Simulation summary

When a surface O atom (bonded to 2 Hf, and to Si of the adsorbate; level with the adsorbate-free surface's top heavy atom) beside intact adsorbed SiF4 on clean monoclinic HfO2(-111) slab (at a coverage of 0.76/nm²) is calculated with PBEsol ΔSCF on r2SCAN+rVV10 geometries (remark: its lab check passed, but had no case like this; at best metastable, as a reacted form is lower), the O 1s binding energy (referenced to the vacuum level of the adsorbate-free surface, calibrated to one measured line) is 536.43 eV and the O 1s relative binding energy (substrate line set to zero) is 0.78 eV.